Calculated properties

| Crystal | Space group | System | Method | Remark | Density of electronic states g(E) within roughly 0.2 eV on either side of the Fermi level [states/eV per atom] | Spin polarisation near the Fermi level [%] | Largest single-site spin moment (m_max) [μB] | E(ε) − E(0) [meV per atom] | Average in-plane stress (tensile positive) [GPa] |
|---|---|---|---|---|---|---|---|---|---|
| Ni5Fe2Cr | I4/mmm, no. 139 | (001) biaxial strain, ε = -1% | GGA-PBEsol | doubtful | 0.885 | -63.24 | 2.522 | 2.025 | -3.056 |